Simulation summary

Calculations on H at an interstitial site in InP (lowest-energy state along the hop path) with HSE06 (remark: the same calculation in r2SCAN missed its lab check) yield a relaxation volume of the defect with charge +1, electron chemical potential at the VBM of 14.3 Å^3 and a relaxation volume in charge state +1 with the Fermi level at the conduction band minimum of 28.5 Å^3. With RPBE//rev-vdW-DF2, we obtain for the reaction MoHCp(CO)2* → MoH(CO)2* + (Cp)* on Mo(110) (remark: this method puts whole depositions too far uphill) a reaction energy with each species adsorbed separately of 0.48 eV. With r2SCAN molecular dynamics, we obtain for one impact of a neutral 15 eV He atom on clean W(100) (incidence ⊥ surface, two top-layer W atoms 1.86 and 1.99 Å off the incident axis, slab T = 0 K, depth from the top host atom (+ below, − above)) (remark: one trajectory, not a mean) a potential energy change at 0.5 fs of 0.07 eV, a potential energy change at 2.9 fs of 0.22 eV, a potential energy change at 5.4 fs of 0.60 eV, a potential energy change at 7.8 fs of 1.39 eV, a potential energy change at 10.4 fs of 2.98 eV and a potential energy change at 13.3 fs of 5.51 eV. Calculations on a surface Si vacancy on Si-terminated TiSi<sub>2</sub>(110) (C49 structure) (terminating atoms displaced, lowest energy found at the periodicity of the truncated bulk) with RPBE (remark: not checked against measurements; its lowest form is 2 × Si vacancy plus Si adatom; uses lower magnetic states in which it wasn't relaxed; another, rearranged cut of this plane is lower; this form of the face wouldn't be stable in equilibrium) yield an effective energy of formation at 300 °C with respect to the bulk stoichiometric crystal of 0.26 eV. Calculations on aqueous-phase Si–N bond cleavage by H2O in the silicon nitride model cluster Si(OH)3-NHSi(OH)3 (3 further explicit waters, in pure water, associative path) with ωB97M-V/SMD//B3LYP-D4 (remark: this method missed its lab check) yield a Gibbs free energy change from the separated reactants to the product complex at 25 °C of -26.7 kJ/mol. With r2SCAN+rVV10, we obtain for a 2-atom Rh cluster on graphene (lowest heaped or upright form) a shortest Rh-Rh bond length in the cluster of 2.36 Å, a nearest-neighbor distance to a surface C atom of 2.26 Å, an overall charge state of the cluster from Bader charge analysis of 0.18 e, a net spin magnetisation of the cluster by Hirshfeld partitioning of 3.8 μB and an adhesion energy relative to the free cluster frozen in its supported geometry (positive = bound) of 1.32 eV. With scalar-relativistic PBE0, we obtain for a free pair of neutral tungsten and mercury atoms (lowest-energy electronic solution found, vs. two non-interacting atoms) (remark: not checked against measurements; lacks spin-orbit coupling, which matters here) an interatomic potential at 2 Å of 5.030 eV, an interatomic potential at 2.2 Å of 1.779 eV, an interatomic potential at 2.4 Å of 0.347 eV, an interatomic potential at 2.6 Å of -0.216 eV and an interatomic potential at 2.8 Å of -0.379 eV. Calculations on host-network oxygen near the interface of a-InGaZnO<sub>4</sub> covered by a-SiO<sub>2</sub> (3.3 Å into the amorphous InGaZnO4 from interface 1, total charge +1, reaction: O-H → H on another O, sought towards the channel's middle) with HISS (remark: one path at one site in one model; may include a change elsewhere in the stack; not checked against measurements) yield a ΔE‡ (forward) of 0.28 eV. With LAK + Boltzmann transport with a constant mean free path, we obtain for L21 Ni<sub>2</sub>CuSn (r2SCAN-relaxed structure) (remark: the same calculation in r2SCAN missed its lab check; the lattice has imaginary phonons at 295 K in one or more functionals) a 1/(e·abs(mean R<sub>H</sub>)) at 295 K of 61.9 ×10²² cm⁻³ and a μ<sub>H</sub>/λ at 295 K (mean free path λ in nm) of 0.142 cm² V⁻¹ s⁻¹. Calculations on fluorine incorporated substitutionally at one lattice site 1.9 Å into ferromagnetic cobalt from its (0001) surface with RPBE on rescaled rev-vdW-DF2 geometries (remark: the same calculation in rev-vdW-DF2 missed its lab check on pure metals) yield an energy to replace cobalt with fluorine, using ferromagnetic solid cobalt and gas-phase HF minus ½ H<sub>2</sub> as reservoirs of 3.49 eV and an impurity segregation energy, E(this site) − E(same site type 4.0 Å deep) of 0.08 eV. Calculations on the gas-phase dissociative ionization e⁻ + TiH(NHMe)3 → Ti(NHMe)3 + H⁺ + 2 e⁻ with PBE0-D3(BJ)//ωB97X-D3(BJ) (remark: not checked against measurements) yield a thermodynamic threshold energy at 0 K of 16.24 eV. With r2SCAN+rVV10, we obtain for CF4 adsorbed on bare Ir(111) (coverage 0.98 per nm², intact) a surface deformation energy of 0.00 eV, an adsorbate preparation energy of 0.00 eV, an E<sub>int</sub> between the deformed adsorbate and surface of -0.26 eV, a change in nonlocal dispersion energy on adsorption of -0.21 eV, a zero-point energy change upon adsorption (ΔZPE) of 0.01 eV and a highest adsorbate harmonic frequency of 1242 cm⁻¹.